Computed values

α-cristobalite SiO₂(101) surface with 4.9 single silanol groups per nm², band of the rock of CH3 bonded to Si (mixed with the antisymmetric Si-C stretch of CH3 bonded to Si; the 2nd highest in wavenumber of 3 such; 2 modes per cell) at the reacting site before the step O-SiMe3* + SiH2Cl2 → O-SiH2Cl* + SiMe3Cl (earlier: SiMe3(NMe2) binds at O-H and loses NMe2 as HNMe2), supercell cross-section 1.6 nm²
functional: r2SCAN+rVV10
remark: not checked against measurements
infrared intensity (per cell, field normal to the surface): 0.1 km/mol